First-principles data

| Compound | Case | Functional | Remark | Indium-115 quadrupolar coupling C_Q [MHz] |
|---|---|---|---|---|
| amorphous form of InGaZnO4 | In atom (bonded to 6 O; 3.76 Å from the defect) at interstitial H (charge -1; as a hydroxyl; nearest metals Zn at 2.4 Å, Ga at 2.4 Å, Zn at 2.7 Å, In at 3.1 Å and In at 3.3 Å) | HSE06 on r2SCAN geometries | such values missed their lab check, which had only other elements; a learned potential made the glass; metals trap two of the electrons, and in HSE06 such forms are almost never as stable as charge +1; includes a lasting rearrangement of the glass | -274 |